Task: estimate the LAK on r2SCAN geometries result for an O atom (bonded to 2 In, 1 Ga and 1 Zn; 2.79 Å from the defect) at an O vacancy (charge +2; the missing O was bonded to 3 In and 1 Zn; nearest metals In at 1.8 Å, Zn at 2.2 Å, In at 2.4 Å, In at 2.6 Å and Zn at 3.3 Å) in InGaZnO4 (amorphous, quench rate = 270 K/ps) (remark: such values missed their lab check; a learned potential made the glass; includes a lasting rearrangement of the glass).
Answer: quadrupole coupling C_Q of ¹⁷O 3.80 MHz

Q: What does r²SCAN give for an O atom (bonded to 4 Ga at 1.90 to 2.30 Å) in amorphous-phase Ga2O3 (defect-free quenched configuration #3) (remark: such values missed their lab check; a learned potential made the glass)?
A: The quadrupole coupling C_Q of ¹⁷O is 3.86 MHz and the field-gradient asymmetry η is 0.14.